DFT results

At the PBEsol level, a (11$\bar{2}$0)-oriented NaNCO surface (R3m, No. 160) (d$_{slab}$ = 8.6 Å) shows a calculated E$_{g}$^dir of 4.535 eV.

At the r2SCAN+rVV10 level, the (100) surface of Tl2CdSnTe4 (I-42m) (8.7 Å film) shows a calculated E$_{g}$^dir of 1.391 eV.